Simulation summary

L12 SnNi3 (space group Pm-3m) by PET-OMat-S (machine-learned potential) => compression modulus 163 GPa
1T-HfTe2 (space group P-3m1), Ga substituting for Hf, 1 in 9 by r2SCAN+rVV10 => DOS within ~0.4 eV of E_F 0.239 states/eV per atom
CaLaRh4In2 (space group P-6m2) by GGA-PBEsol => ΔE_f -0.44 eV per atom
Cu4BiP10 (space group R3m), Sn substituting for Bi, 1 in 4 by GGA-PBEsol => DOS within ~0.4 eV of E_F 0.149 states/eV per atom